First-principles data

[rev-vdW-DF2//r2SCAN+rVV10] amorphous HfO2 with 6.7 OH per nm², inhibitor layer of aniline (bound by aniline + OH* → C6H6N* + H2O), 1.19 nm² cell (remark: r2SCAN+rVV10 missed its lab check on layers' densities and losses; one patch of a glass that a learned potential made; the full layer is unfavourable at 200 °C and 100 Pa): differential reaction energy per molecule between coverages of 3.3 and 4.2 nm⁻² = 0.74 eV, differential reaction energy per molecule between coverages of 4.2 and 5 nm⁻² = 1.39 eV
[r2SCAN+rVV10 on rev-vdW-DF2 geometries] bare Mo(110) substrate, ordered monolayer of the phosphonic acid C12H27O3P (R-PO(OH)2 → RPO3* + H2, R = dodecyl) (remark: not checked against measurements; a small difference, which magnifies errors): differential reaction energy per molecule from 3.58 to 4.09 molecules/nm² (negative = favorable) = -3.4 eV, differential reaction energy per molecule from 4.09 to 4.77 molecules/nm² (negative = favorable) = -4.2 eV
[r2SCAN+rVV10] bare W(110), inhibitor layer of acetone (bound by acetone → C3H5O* + ½ H2), 1.48 nm² cell (remark: this method missed its lab check on layers' densities and losses): differential reaction energy per molecule between coverages of 4.7 and 5.4 nm⁻² = 0.14 eV
[rev-vdW-DF2//r2SCAN+rVV10] methylated amorphous SiO2 (a model of SiOCH), with 2.8 Si-CH3 and 1.4 OH per nm², inhibitor layer of dichlorodimethylsilane (bound by SiMe2Cl2 + H* → SiC2H6Cl* + HCl), 1.45 nm² cell (remark: r2SCAN+rVV10 missed its lab check on layers' densities and losses; another form might fill its gaps; one patch of a glass that a learned potential made; the slab may have a lower form; this layer may not form): differential reaction energy per molecule between coverages of 0 and 0.7 nm⁻² = -0.40 eV, differential reaction energy per molecule between coverages of 0.7 and 1.4 nm⁻² = 0.80 eV
[optB88-vdW on rev-vdW-DF2 geometries] bare monoclinic WO3(001), ordered monolayer of the alcohol C18H38O (R-OH → RO* + H*, R = octadecyl, H* on a surface anion) (remark: not checked against measurements; a small difference, which magnifies errors; at one density or more, protons moved, so the layer isn't quite the equation's product): differential reaction energy per molecule from 1.84 to 3.69 molecules/nm² (negative = favorable) = -3.5 eV
[r2SCAN+rVV10 on rev-vdW-DF2 geometries] uncoated Cu2O(111) substrate, ordered monolayer of the phosphonic acid C4H11O3P (R-PO(OH)2 → RPO3H* + H*, R = butyl, H* on a surface anion) (remark: not checked against measurements; a non-stoichiometric surface may be more stable; a small difference, which magnifies errors; at one density or more, not every molecule is bonded to the surface; at one density or more, protons moved, so the layer isn't quite the equation's product; at one density or more, includes a rearrangement of the surface): differential reaction energy per molecule from 3.23 to 4.84 molecules/nm² (negative = favorable) = -1.9 eV
[rev-vdW-DF2] bare Cu(111) substrate, ordered monolayer of the carboxylic acid C13H26O2 (R-COOH → RCOO* + ½ H2, R = dodecyl) (remark: not checked against measurements; a small difference, which magnifies errors): differential reaction energy per molecule from 3.64 to 4.55 molecules/nm² (negative = favorable) = -1.7 eV, differential reaction energy per molecule from 4.55 to 5.21 molecules/nm² (negative = favorable) = -1.5 eV
[HSE06-D3(BJ)//r2SCAN+rVV10] amorphous Al2O3 surface with 7.2 F atoms per nm², inhibitor layer of aniline (bound by aniline → aniline*), supercell area of 1.11 nm² (remark: r2SCAN+rVV10 missed its lab check on layers' densities and losses; one more molecule would fit; one patch of a glass that a learned potential made; the slab has a lower form): differential reaction energy per molecule between coverages of 0 and 0.9 nm⁻² = -2.12 eV, differential reaction energy per molecule between coverages of 0.9 and 1.8 nm⁻² = -1.27 eV